DFT results

substitutional silicon (Si_Hf) near the interface in an amorphous HfO2-on-In3GaZn2O8 stack, both layers amorphous, within a-In3GaZn2O8, 0.2 Å beyond interface 1, first shell of 6 O by hybrid DFT (HSE06) (remark: one site in one model; a metastable level; the glass itself may hold the carrier; involves a charge at which the stack's own anions bond to each other; not converged with the cell's size; this method missed its lab check) → (+2/+1) charge transition level above the a-In3GaZn2O8 VBM 1.54 eV, E_CBM(a-In3GaZn2O8) − ε(+2/+1) 0.73 eV, (+2/+1) charge transition level above the a-HfO2 VBM 1.95 eV, E_CBM(a-HfO2) − ε(+2/+1) 3.61 eV